Calculated properties

According to ωB97M-V//ωB97X-D3(BJ), gaseous OsH (name: osmium monohydride) (remark: a ground state's spin is unsure) has an Os(5d) character of the attached electron's orbital at the anion's equilibrium geometry of 98 % and an rms radius of the added electron's orbital at the anion equilibrium geometry of 1.2 Å. According to ωB97M-V//ωB97X-D3(BJ), gaseous OsCl4 (name: osmium tetrachloride) has an Os(5d) character of the attached electron's orbital at the anion's equilibrium geometry of 81 %, an Os(6s) character of the attached electron's orbital at the anion's equilibrium geometry of 17 % and an rms radius of the added electron's orbital at the anion equilibrium geometry of 1.3 Å. At the ωB97M-V//ωB97X-D3(BJ) level, gaseous OsO2Cl2 (name: dichlorodioxoosmium) shows an Os(5d) character of the attached electron's orbital at the anion's equilibrium geometry of 50 %, an O(2p) character of the attached electron's orbital at the anion's equilibrium geometry of 42 %, a Cl(3p) character of the attached electron's orbital at the anion's equilibrium geometry of 6 % and an rms radius of the added electron's orbital at the anion equilibrium geometry of 1.6 Å. At the ωB97M-V//ωB97X-D3(BJ) level, gaseous OsF5 (name: osmium pentafluoride) shows an Os(5d) character of the attached electron's orbital at the anion's equilibrium geometry of 50 %, a F(2p) character of the attached electron's orbital at the anion's equilibrium geometry of 35 %, an Os(6s) character of the attached electron's orbital at the anion's equilibrium geometry of 9 %, an excess-electron orbital weight outside the occupied free-atom shells (relaxed anion) of 4 % and an rms radius of the added electron's orbital at the anion equilibrium geometry of 1.6 Å. At the ωB97M-V//ωB97X-D3(BJ) level, gaseous OsO2F (name: fluorodioxoosmium) shows an Os(5d) character of the attached electron's orbital at the anion's equilibrium geometry of 76 %, an O(2p) character of the attached electron's orbital at the anion's equilibrium geometry of 15 %, a F(2p) character of the attached electron's orbital at the anion's equilibrium geometry of 8 % and an rms radius of the added electron's orbital at the anion equilibrium geometry of 1.3 Å. According to ωB97M-V//ωB97X-D3(BJ), gaseous OsI3 (name: osmium triiodide) has an Os(5d) character of the attached electron's orbital at the anion's equilibrium geometry of 86 %, an Os(6s) character of the attached electron's orbital at the anion's equilibrium geometry of 14 % and an rms radius of the added electron's orbital at the anion equilibrium geometry of 1.3 Å. According to ωB97M-V//ωB97X-D3(BJ), gaseous OsO2Cl (name: chlorodioxoosmium) has an Os(5d) character of the attached electron's orbital at the anion's equilibrium geometry of 72 %, an O(2p) character of the attached electron's orbital at the anion's equilibrium geometry of 14 %, a Cl(3p) character of the attached electron's orbital at the anion's equilibrium geometry of 12 % and an rms radius of the added electron's orbital at the anion equilibrium geometry of 1.5 Å. At the ωB97M-V//ωB97X-D3(BJ) level, gaseous OsF4 (name: osmium tetrafluoride) shows an Os(5d) character of the attached electron's orbital at the anion's equilibrium geometry of 72 %, an Os(6s) character of the attached electron's orbital at the anion's equilibrium geometry of 26 % and an rms radius of the added electron's orbital at the anion equilibrium geometry of 1.3 Å. According to ωB97M-V//ωB97X-D3(BJ), gaseous OsOF4 (name: tetrafluorooxoosmium) has an Os(5d) character of the attached electron's orbital at the anion's equilibrium geometry of 55 %, an O(2p) character of the attached electron's orbital at the anion's equilibrium geometry of 28 %, a F(2p) character of the attached electron's orbital at the anion's equilibrium geometry of 14 % and an rms radius of the added electron's orbital at the anion equilibrium geometry of 1.4 Å.